Calculations on the band of the antisymmetric deformation of CH3 bonded to Si (6 modes per cell) at the reacting site after the step N-H* + SiMe3(NMe2) → N-SiMe3* + HNMe2 on silicon (100)-(2×1) surface with one NH2 group and one hydrogen atom per dimer and the groups lined up on one side of the row (cell area 1.2 nm²) with PBEsol (remark: not checked against measurements; the product may have lower forms; rough, from few k-points) yield a sum of the two in-plane components of the infrared intensity per cell of 45 km/mol.

Calculations on the band of the antisymmetric Hf-O stretch of O bonded to three Hf (mixed with the skeletal bend at Hf bonded to Br and six O; one mode per cell) at the reacting site after the step O-H* + HfBr4 → O-HfBr3* + HBr on hydroxylated monoclinic HfO2(-111) slab carrying 2.3 bridging and 2.3 terminal OH groups per square nanometer (cell area 1.3 nm²) with rev-vdW-DF2 (remark: not checked against measurements; the product may have lower forms) yield an IR band intensity per simulation cell (electric field along the surface normal) of 89 km/mol.

Calculations on the band of the bend of OH bonded to Si (the highest in wavenumber of 3 such; one mode per cell) at the reacting site after the step O-H* + SiMe2(NMe2)2 → O-SiMe(NMe2)2* + CH4 on α-cristobalite SiO2(101) with 4.9 single silanols per nm² (1.6 nm² cell) with PBEsol (remark: not checked against measurements; the product may have lower forms) yield an IR band intensity per simulation cell (electric field along the surface normal) of 74 km/mol.

Calculations on the band of the bend of OH bonded to two Al (the higher in wavenumber of 2 such; 21 modes per cell) on surface-hydroxylated α-Al2O3(0001) with bridge-bonded OH at an areal density of 15.3 nm⁻² (cell area 1.4 nm²) with rev-vdW-DF2 (remark: not checked against measurements) yield an IR band intensity per simulation cell (electric field along the surface normal) of 200 km/mol.

With rev-vdW-DF2, we obtain for the band of the C-O stretch of CO bonded to Mo (the lower in wavenumber of 2 such; 4 modes per cell) at the reacting site after the step Mo(CO)6 → Mo(CO)5* + CO on β-Si3N4(0001) with NH2 and NH coverages of 6.0 and 6.0 nm⁻² (cell area 1.5 nm²) (remark: not checked against measurements; the product may have lower forms) an IR band intensity per simulation cell (electric field along the surface normal) of 580 km/mol.

Calculations on the band of the antisymmetric Si-C stretch of CH3 bonded to Si (mixed with the rock of CH3 bonded to Si; one mode per cell) at the reacting site after the step SiMe3(NMe2) → SiMe3* + NMe2* on bare AlN(10-10) (0.9 nm² cell) with PBEsol (remark: not checked against measurements; the product may have lower forms) yield an IR band intensity per simulation cell (electric field along the surface normal) of 0.0 km/mol.

With rev-vdW-DF2, we obtain for the band of the symmetric Si-H stretch of SiH3 bonded to Ge (one mode per cell) at the reacting site before the step SiH3* → SiH* + H2(g) (at two bonded surface atoms (Ge-SiH3 and Ge-H)) on otherwise hydrogen-terminated Ge(110) surface (cell area 1.4 nm²) (remark: not checked against measurements) an IR band intensity per simulation cell (electric field along the surface normal) of 29 km/mol.

With PBEsol, we obtain for the band of the Si-H stretch of SiH bonded to two Cl and Si (one mode per cell) at the reacting site after the step SiH2Cl2(g) → SiHCl2* + H* (at the two atoms of one dimer (bare Si and bare Si)) on clean Si0.5Ge0.5(001)-2×1 (cell area 2.5 nm²) (remark: not checked against measurements; the product may have lower forms; rough, from few k-points) a sum of the two in-plane components of the infrared intensity per cell of 140 km/mol.

Calculations on the band of the O-H stretch of OH bonded to three Zn (2 modes per cell) at the reacting site before the step O-H* + SiMe3(NMe2) → O-SiMe3* + HNMe2 on hydroxyl-covered wurtzite-type ZnO(0001) with 5.6 bridged OH groups per nm² (cell area 1.1 nm²) with PBEsol (remark: not checked against measurements; the slab has an unscreened polarization field) yield an IR band intensity per simulation cell (electric field along the surface normal) of 3.2 km/mol.

Calculations on the band of the C-H stretch of CH bonded to three Si (12 modes per cell) on H-passivated 4H-SiC(000-1) with one H per top-layer C atom (cell area 1.0 nm²) with rev-vdW-DF2 (remark: not checked against measurements) yield an IR band intensity per simulation cell (electric field along the surface normal) of 31 km/mol.